First-principles data

| compound | space group | method | compression modulus [GPa] |
|---|---|---|---|
| Ta12MoO33 | C2 | r2SCAN+rVV10 | 192 |